Computed values

formula; symmetry; functional; electron effective mass m* [m_e]
C10H22MgN4O16P4; P-1; r2SCAN+rVV10; 18.00
Tl3BSe3; P21/m; r2SCAN+rVV10; 0.30
Fe(SCN)2; C2/m; r2SCAN+rVV10; 3.70
Rb2NaCrO4; P2_1; r2SCAN+U; 18.00
CoGa(BO3)2; R-3; r2SCAN+U; 6.50
C15H11FN2O3S; P-1; r2SCAN+rVV10; 4.80
SiAs4Te7; P-3m1; r2SCAN+rVV10; 0.12
CaLaH5; I4_1md; r2SCAN meta-GGA; 0.87
CsAgPuSe3; Cmcm; r2SCAN+rVV10; 9.00
NaSn2IBr4; C2/m; r2SCAN+rVV10; 0.55
K2Ca6Si4O15; P2/c; r2SCAN meta-GGA; 0.49
C11H11N5O4; P-1; r2SCAN+rVV10; 10.00
La4As2O4S5; P1; r2SCAN meta-GGA; 2.40
Li2Pb3NpS6; C2/m; r2SCAN meta-GGA; 7.80
Na10EuSn12; I-43m; r2SCAN meta-GGA; 0.59
C20H22N2O10; P-1; r2SCAN+rVV10; 1.80
TmCrO4; I4_122; r2SCAN+U; 4.10
KMgRhCl6; P312; r2SCAN+rVV10; 6.70
BiGaSnO5; C2/c; r2SCAN meta-GGA; 0.86
C22H18Br4O4; C2/m; r2SCAN+rVV10; 0.93
TlMnGaF6; P312; r2SCAN+U; 0.56
Sm2SiO4Se; Pbcm; r2SCAN meta-GGA; 1.40
C14H18Br2HgN2; P-1; r2SCAN+rVV10; 2.40
LiLa2SbO6; P2_1/c; r2SCAN meta-GGA; 1.20